First-principles data

At the rev-vdW-DF2 level, Si2H6* dissociation into SiH3SiH2* + H* on the Ru(0001) surface at an acac coverage of 2.5 nm⁻² (1.59 nm² cell, acac: acetylacetonate) (remark: this method missed its lab check on clean surfaces' barriers; any barrier to entering the layer is left out) shows an energy of the transition state relative to the gas-phase reactant of -4.20 eV.

According to r2SCAN+rVV10//rev-vdW-DF2, the surface reaction (CH3)2NNH2(ads) → N(CH3)2(ads) + NH2(ads) on C6H6-covered Mo(110) (1.7 C6H6 per nm²) (surface cell area 1.75 nm²) (remark: the same calculation in rev-vdW-DF2 missed its lab check on clean surfaces' barriers; any barrier to entering the layer is left out) has an energy of the transition state relative to the gas-phase reactant of -1.18 eV.

At the RPBE//rev-vdW-DF2 level, the reaction AlH3(N(CH3)3)* → AlH3* + N(CH3)3* on Ir(111) precovered with 2.5 Me-amd per nm² (1.61 nm² cell, Me-amd: N,N'-dimethylacetamidinate) (remark: the barrier may be too high, as the path starts above the reactants' lowest state) shows an energy of the transition state relative to the gas-phase reactant of 0.53 eV.

At the r2SCAN+rVV10//rev-vdW-DF2 level, the reaction Rh(EtCp)(cod)* → Rh(cyclo[C(CHCH3)CHCHCHCH])(cod)* + H* on Rh(211) precovered with 7.9 O per nm² (1.78 nm² cell, cod: 1,5-cyclooctadiene) (remark: the same calculation in rev-vdW-DF2 missed its lab check on clean surfaces' barriers; the barrier may be too high, as the path starts above the reactants' lowest state; the surface itself rearranges; the layer rearranges into a higher form than its reference, and a lower one may exist; any barrier to entering the layer is left out; the slab's lower magnetic state isn't used) shows an energy of the transition state relative to the gas-phase reactant of -0.55 eV.